Computed values

Crystal	Symmetry	Theory	Remark	Result
FeNi2Au	P-1, #2	r²SCAN	-	maximum atomic magnetic moment μ_max 3.37 μ_B; volume magnetization μ_0M 1.05 T; absolute spin polarisation at the Fermi level 47 %; energetic preference for ferromagnetism over the lowest-lying alternative ordering 13 meV per magnetic atom
La2Ni2Te5	P63/mmc	r²SCAN+rVV10	-	maximum atomic magnetic moment μ_max 0.07 μ_B; volume magnetization μ_0M 0.03 T; absolute spin polarisation at the Fermi level 53 %; energetic preference for ferromagnetism over the lowest-lying alternative ordering 5 meV per magnetic atom
YFe2GaC	Cmcm, #63	r²SCAN	-	maximum atomic magnetic moment μ_max 2.09 μ_B; volume magnetization μ_0M 0.00 T; absolute spin polarisation at the Fermi level 0.00 %; energetic preference for ferromagnetism over the lowest-lying alternative ordering -157 meV per magnetic atom
MoMn3C	Pm-3m	r²SCAN	-	maximum atomic magnetic moment μ_max 2.28 μ_B; volume magnetization μ_0M 0.00 T; absolute spin polarisation at the Fermi level 12 %
Sc4Mn2CH	Fd-3m, #227	r²SCAN	-	maximum atomic magnetic moment μ_max 3.04 μ_B; volume magnetization μ_0M 0.59 T; absolute spin polarisation at the Fermi level 72 %; energetic preference for ferromagnetism over the lowest-lying alternative ordering 48 meV per magnetic atom
Cd7CoCr22S40	Cm, #8	r²SCAN	-	maximum atomic magnetic moment μ_max 3.31 μ_B; energetic preference for ferromagnetism over the lowest-lying alternative ordering -8 meV per magnetic atom
Ni2AlZr2N5	Pm, #6	r²SCAN	the magnetic order is undecided	maximum atomic magnetic moment μ_max 0.86 μ_B; volume magnetization μ_0M 0.11 T; absolute spin polarisation at the Fermi level 57 %; energetic preference for ferromagnetism over the lowest-lying alternative ordering 0.0 meV per magnetic atom
HfNbCu2	P3m1, #156	r²SCAN	-	maximum atomic magnetic moment μ_max 0.56 μ_B; volume magnetization μ_0M 0.00 T; absolute spin polarisation at the Fermi level 0.00 %; energetic preference for ferromagnetism over the lowest-lying alternative ordering -7 meV per magnetic atom
Li2VMo3N6	P6322	r²SCAN	-	maximum atomic magnetic moment μ_max 0.91 μ_B; volume magnetization μ_0M 0.11 T; absolute spin polarisation at the Fermi level 86 %; energetic preference for ferromagnetism over the lowest-lying alternative ordering 8 meV per magnetic atom
CaCoCrVSe6	P-1, #2	r²SCAN	the magnetic order is undecided	maximum atomic magnetic moment μ_max 2.87 μ_B; volume magnetization μ_0M 0.22 T; absolute spin polarisation at the Fermi level 33 %; energetic preference for ferromagnetism over the lowest-lying alternative ordering 0.0 meV per magnetic atom
Pt2CrTe2	R3m, #160	r²SCAN	-	maximum atomic magnetic moment μ_max 3.03 μ_B; volume magnetization μ_0M 0.00 T; absolute spin polarisation at the Fermi level 0.00 %; energetic preference for ferromagnetism over the lowest-lying alternative ordering -140 meV per magnetic atom
SrN2	C2/c, #15	r²SCAN	-	maximum atomic magnetic moment μ_max 0.25 μ_B; volume magnetization μ_0M 0.00 T; absolute spin polarisation at the Fermi level 0.00 %; energetic preference for ferromagnetism over the lowest-lying alternative ordering -40 meV per magnetic atom